Simulation summary

At the MACE-MPA-0 (machine-learned potential) level, a (100)-oriented Ac<sub>2</sub>MgO<sub>4</sub> surface (space group I4/mmm) (5.9 Å film) shows a surface energy of 1.19 J/m².